Computed values

## Ca8SnN2 (calcium tin nitride) (Immm)
optB86b-vdW results
energy of formation: -0.68 eV/atom

## BiAuS2 (P21/m)
r2SCAN+rVV10 results
energy of formation: -0.22 eV/atom